According to HSE06 hybrid DFT, Ru2PtNiAl4 (P4mm) has a c33 of 385.5 GPa, a c44 of 104.8 GPa, a Poisson's ratio (Voigt–Reuss–Hill average) of 0.281, a longitudinal sound velocity vl (polycrystalline) of 6.175 km s⁻¹, a polycrystalline transverse sound velocity of 3.408 km s⁻¹ and a Debye temperature from elastic constants of 479.6 K.
According to DFT (PBEsol), rutile WO2 (P4_2/mnm) has a c33 of 541.1 GPa, a c44 of 154.3 GPa and a Poisson's ratio (Voigt–Reuss–Hill average) of 0.286.
According to HSE06 hybrid DFT, AgInSe2 (P4_2/m) has a c33 of 36.19 GPa, a c44 of 1.09 GPa and a Poisson's ratio (Voigt–Reuss–Hill average) of 0.242.
At the rVV10 level, B3N2As (R32) shows a c33 of 29.91 GPa, a c44 of 1.36 GPa and a Poisson's ratio (Voigt–Reuss–Hill average) of 0.243.
At the r2SCAN meta-GGA level, CaLaFe4Si4 (P4/mmm) (on the lattice of CaLaFe4Ge4) shows a c33 of 56.07 GPa, a c44 of 44.31 GPa, a Poisson's ratio (Voigt–Reuss–Hill average) of 0.133, a longitudinal sound velocity vl (polycrystalline) of 4.892 km s⁻¹, a polycrystalline transverse sound velocity of 3.184 km s⁻¹ and a Debye temperature from elastic constants of 398.0 K.
At the DFT (PBEsol) level, MgPd3Cu2 (P-3m1) shows a c33 of 268.7 GPa, a c44 of 46.94 GPa, a Poisson's ratio (Voigt–Reuss–Hill average) of 0.345, a longitudinal sound velocity vl (polycrystalline) of 4.857 km s⁻¹, a polycrystalline transverse sound velocity of 2.361 km s⁻¹ and a Debye temperature from elastic constants of 330.6 K.
According to HSE06 hybrid DFT, Ba2TaTiO6 (P4/mmm) has a c33 of 315.0 GPa, a c44 of 107.3 GPa, a Poisson's ratio (Voigt–Reuss–Hill average) of 0.248, a longitudinal sound velocity vl (polycrystalline) of 6.635 km s⁻¹, a polycrystalline transverse sound velocity of 3.841 km s⁻¹ and a Debye temperature from elastic constants of 537.6 K.
At the DFT (PBEsol) level, Ni5Ag2Sb (I4/mmm) shows a c33 of 208.7 GPa, a c44 of 93.18 GPa, a Poisson's ratio (Voigt–Reuss–Hill average) of 0.346, a longitudinal sound velocity vl (polycrystalline) of 5.028 km s⁻¹, a polycrystalline transverse sound velocity of 2.441 km s⁻¹ and a Debye temperature from elastic constants of 347.9 K.